{"formula": "Rb3ZnH5", "sg": "I4/mcm", "xc": "r2SCAN with spin–orbit coupling", "bandgap (r2SCAN, SOC included) [eV]": 3.73}
{"formula": "Y2PdIn3", "sg": "Pmm2", "xc": "r2SCAN", "density of electronic states at εF [per eV per atom]": 0.52}
{"formula": "WCrAl2", "sg": "P4mm", "xc": "r2SCAN", "absorption cross section per particle volume (C_abs/V) for a small sphere immersed in water, 400 to 700 nm [μm²/μm³]": 5.2, "absorption cross section per particle volume (C_abs/V) for a small sphere immersed in water, 700 to 1350 nm [μm²/μm³]": 2.9}
{"formula": "PrMoO4", "sg": "C2/c", "xc": "r2SCAN+U", "VB1–VB2 splitting in the spin channel of the VBM [eV]": 0.04}
{"formula": "Pb4GdSb3O13", "sg": "R3m", "xc": "r2SCAN", "electron effective mass in the ab plane [m_e]": 0.39, "electron mass parallel to the c-axis [m_e]": 0.32}
{"formula": "UH2I2Cl2", "sg": "C2/m", "xc": "r2SCAN+rVV10", "magnitude of the I quadrupole coupling constant [MHz]": 357, "maximum iodine nuclear quadrupole resonance (NQR) frequency [MHz]": 107, "chlorine electric field gradient (Vzz) [×10²¹ V/m²]": 2.21, "Cl quadrupolar asymmetry parameter ηQ": 0.02, "magnitude of the Cl quadrupole coupling constant [MHz]": 4.37, "maximum chlorine nuclear quadrupole resonance (NQR) frequency [MHz]": 2.18}
{"formula": "Rb3Tl3CoF8", "sg": "R-3m", "xc": "r2SCAN+U shifted to the HSE06 gap", "static refractive index n(0)": 1.66, "ion-clamped dielectric constant": 2.75, "index of refraction n for 589 nm light": 1.69, "birefringence in the long-wavelength limit": 0.010, "Δn(589 nm)": 0.017, "reciprocal dispersive power": 27}
{"formula": "SrZnSi", "sg": "C2/m", "xc": "r2SCAN", "NN Si–Si separation [angstrom]": 2.46, "nearest-neighbour Zn–Si distance [angstrom]": 2.67, "nearest-neighbour Sr–Zn distance [angstrom]": 3.09}
{"formula": "FrAsBrF3", "sg": "C2/m", "xc": "r2SCAN", "density of states effective mass for electrons [m_e]": 4.1, "Nc at 300 K [per cm³]": 2.1e+20, "energy offset of the second conduction band from the first [eV]": 0.02, "effective hole mass [m_e]": 2.8, "hole density-of-states effective mass [m_e]": 6.4, "effective valence band density of states (300 K) [per cm³]": 4e+20}
{"formula": "Cs2CrSe3", "sg": "Cmcm", "xc": "r2SCAN+rVV10", "plasma frequency ωp [eV]": 1.01, "vF,rms [×10⁵ m/s]": 1.79, "figure of merit ρ0λ [×10⁻¹⁶ Ω m²]": 94.9, "min. plasma freq. [eV]": 0.49, "largest intraband plasma frequency [eV]": 1.56, "resistivity–mean free path product along the best axis [×10⁻¹⁶ Ω m²]": 43.3}
{"formula": "Y4P2Se", "sg": "R-3m", "xc": "r2SCAN+rVV10", "slope of ln(magnetic moment) vs. ln(volume)": -0.19, "bulk modulus under hydrostatic loading [GPa]": 71.9}
{"formula": "K2UOs3O12", "sg": "C2", "xc": "HSE06", "calculated energy band gap [eV]": 0.36}
{"formula": "BaPb2(BO3)2", "sg": "P-3", "xc": "r2SCAN+rVV10", "avg. Bader vol. (Ba) [Å^3]": 24.8, "avg. Bader vol. (Pb) [Å^3]": 29.8, "avg. Bader vol. (B) [Å^3]": 1.7, "avg. Bader vol. (O) [Å^3]": 17.5}
{"formula": "CaMg2Au4In", "sg": "R-3m", "xc": "r2SCAN", "CIELAB lightness L*": 87, "color coordinate a*": -1, "yellowness (b*)": -3, "chroma in the CIE L*a*b* colour space": 3}
{"formula": "RbKCrO4", "sg": "P21/m", "xc": "r2SCAN shifted to the HSE06 gap", "refractive index n for 589 nm light polarised normal to (001)": 1.85, "real part of the refractive index for E ∥ b at 589 nm": 1.88, "refractive index na at 589 nm": 1.88}
{"formula": "Y6SnAs2Se3", "sg": "C2/m", "xc": "r2SCAN+rVV10", "unscreened Drude plasma frequency ħω_p [eV]": 3.96, "smallest principal Drude plasma energy ħω_p [eV]": 3.79, "energy of the lowest plasmon mode [eV]": 16.18, "absorptance averaged over the solar spectrum in the opaque limit [%]": 62, "VLT (10 nm film) [%]": 52, "spectral extent of optical hyperbolicity [eV]": 0.00}
{"formula": "TiFeP", "sg": "P21/m", "xc": "r2SCAN", "nearest-neighbour Fe–P distance [angstrom]": 2.29, "nearest-neighbour Ti–P distance [angstrom]": 2.50}
{"formula": "CaRuBN", "sg": "P4/nmm", "xc": "r2SCAN", "density of electronic states at εF [per eV per atom]": 0.40}
{"formula": "CaIr3Sn2", "sg": "P6/mmm", "xc": "r2SCAN", "density of electronic states at εF [per eV per atom]": 0.46}
{"formula": "Ba2CaFeV2F14", "sg": "C2/c", "xc": "r2SCAN+U", "density of states effective mass for electrons [m_e]": 27, "Nc at 300 K [per cm³]": 3.5e+21, "energy separation to the next conduction band of the same spin [eV]": 0.00, "energy of the opposite-spin conduction band minimum above the CBM [eV]": 1.28, "hole density-of-states effective mass [m_e]": 25, "effective valence band density of states (300 K) [per cm³]": 3.2e+21}
{"formula": "Nb2Cr3Ir", "sg": "P63/mmc", "xc": "r2SCAN", "unscreened Drude plasma frequency ħω_p [eV]": 1.60, "energy of the lowest plasmon mode [eV]": 10.20, "absorptance averaged over the solar spectrum in the opaque limit [%]": 37, "VLT (10 nm film) [%]": 14, "spectral extent of optical hyperbolicity [eV]": 0.00, "absorptive part ε2 of the interband dielectric function averaged from 800 to 2500 nm": 61}
{"formula": "RbCoAlCl6", "sg": "C2", "xc": "r2SCAN+U+rVV10", "VB1–VB2 splitting in the spin channel of the VBM [eV]": 0.02}
{"formula": "Ca5MgGa6", "sg": "Immm", "xc": "r2SCAN", "CIELAB lightness L*": 84, "color coordinate a*": 5, "yellowness (b*)": 5, "chroma in the CIE L*a*b* colour space": 7}
{"formula": "K2NaPaTe4", "sg": "P2/m", "xc": "HSE06", "calculated minimum vertical gap between the valence and conduction bands [eV]": 1.83, "calculated band gap including spin-orbit coupling [eV]": 1.43, "calculated smallest same-k valence-to-conduction gap with SOC [eV]": 1.65}